Calculated properties

Crystal & Symmetry & Theory & Result \\
\hline
AgCu2AsS4 & I-42m & Boltzmann equation in r²SCAN & share of the lattice thermal conductivity that is tunnelling between modes at 300 K by the Boltzmann equation in r2SCAN 11.46 %; ratio of the best direction's lattice thermal conductivity to the worst's at 300 K by the Boltzmann equation in r2SCAN 1.27; lattice thermal conductivity in r2SCAN at 300 K in the worst direction 1.06 W/(m K); mean width of the phonons, as a share of their frequency, at 300 K by the Boltzmann equation in r2SCAN 4.30 %; mean lattice thermal conductivity at 300 K by the Boltzmann equation in r2SCAN 1.25 W/(m K) \\
AgZn2AlS4 & I-42m & Boltzmann equation in r²SCAN+rVV10 & share of the lattice thermal conductivity that is tunnelling between modes at 300 K by the Boltzmann equation in r2SCAN 2.70 %; ratio of the best direction's lattice thermal conductivity to the worst's at 300 K by the Boltzmann equation in r2SCAN 1.38; lattice thermal conductivity in its worst direction at 300 K by the Boltzmann equation in r2SCAN 3.45 W/(m K); mean width of the phonons, as a share of their frequency, at 300 K by the Boltzmann equation in r2SCAN 1.87 %; mean lattice thermal conductivity in r2SCAN with dispersion forces at 300 K 4.3 W/(m K) \\